PBEsol run on TaNb3Sb4 (space group Pmm2) finished: formation energy = -0.16 eV/atom
r2SCAN run on VTiNbO6 (space group Cm, no. 8), (001) plane strained biaxially by -1.5% finished: largest spin moment on one atom = 1.713 μB
revPBE run on A15 Zr3Au (remark: doubtful: it includes the strain energy of another functional's geometry) finished: formation energy = -0.33 eV/atom
PBEsol run on ordered GaP0.5Sb0.5 (space group R3m, no. 160) finished: volume = 24.2 Å³/atom
PBE run on ZrTiTa2Si2 (space group Amm2, no. 38), P = 9 GPa finished: density of states within about 0.2 eV of the Fermi level = 0.812 states/eV per atom
GFN1-xTB (tight binding) run on Si5C (space group P3m1) finished: volume = 18.3 Å³/atom
PET-MAD-S 1.6 (machine-learned potential) run on ordered AlAs0.5Sb0.5 (space group P-4m2, no. 115) finished: elastic constant C44 = 43.89 GPa
PBEsol run on K5AgSe3 (space group P-62m, no. 189) finished: volume = 35.7 Å³/atom
PBE run on RuRh (space group P2/m, no. 10), under biaxial strain of +2.25% in the (010) plane, other dimensions fixed finished: density of states at the Fermi level = 1.199 states/eV per atom, energy relative to the unstrained cell = 27.84 meV/atom, mean in-plane stress, positive in tension = 13.40 GPa
PW91 run on ordered Hf0.5Zr0.5O2 (space group P-4m2, no. 115), shear strain of +1.12% between the [110] and [001] directions finished: mean electron effective mass = 0.89 m_e
revPBE+SOC run on Pb3Ge2Sn (space group P3m1) finished: formation energy = 0.20 eV/atom
r2SCAN run on NbAg5Sn2 (space group Pmm2, no. 25) finished: density of states within about 0.2 eV of the Fermi level = 0.501 states/eV per atom